| Crystal | Symmetry | Case | Theory | Remark | Result |
|---|---|---|---|---|---|
| Mg2MoO5 | No. 63 | - | DFT (PBEsol) | - | median energy of the optical transitions 5.009 eV |
| SnReTe4 | No. 10 | - | r2SCAN+rVV10 | - | density of states within about 0.2 eV of the Fermi level 0.438 states/eV per atom |
| Zn2GaSn | No. 51 | - | HISS | - | calculated band gap 0.0 eV |
| Tl2SnCl6 | No. 225 | - | DFT (PBEsol) | without LO-TO splitting | highest zone-center phonon frequency 306 cm⁻¹ |
| La3O | P6322 | - | SevenNet-l3i5 (machine-learned potential) | without LO-TO splitting | highest zone-center phonon frequency 261 cm⁻¹ |
| Sn2SeTe | - | sheet | DFT-LDA | - | hole mass (harmonic mean over directions) 0.096 m_e |
| Zr2FeIr2CoAl2 | No. 115 | - | DFT (PBEsol) | - | net magnetic moment 0.1 μB per atom |
| Cu8InSn2 | No. 12 | - | DFT (r2SCAN) | - | lowest optical phonon at the zone centre (negative if imaginary) 59.88 cm⁻¹ |